compound & space group & functional & remark & total magnetic moment per atom [Bohr magnetons per atom] \\
\hline
Rb2Os3O13 & C2 & DFT-r2SCAN & - & 0.0 \\
GdPd3Te6 & R-3 & r2SCAN+rVV10 & - & 0.0 \\
CsV2F6 & Imma & r2SCAN+U & - & 0.6 \\
Sr2ErRh2 & Immm & DFT-r2SCAN & 4f moments left out & 0.0 \\
CaEu2(PO4)2 & R-3m & DFT-r2SCAN & the magnetic order is undecided & 1.1 \\
Ti3Pt3CuSb2 & P3m1 & DFT-r2SCAN & the magnetic order is undecided & 0.1 \\
Mn4Se3S & R3m & DFT-PBE & - & 1.2 \\
La3BN4 & Pnma & DFT-r2SCAN & - & 0.0 \\
Ca2HfVO6 & P21/c & r2SCAN+U & - & 0.1 \\
KH4F5 & C2/m & r2SCAN+rVV10 & - & 0.0 \\
vacancy-ordered double perovskite Cs2PtI6 & - & DFT-PBE & - & 0.0 \\
Ba2RuCl6 & Fm-3m & r2SCAN+rVV10 & - & 0.0 \\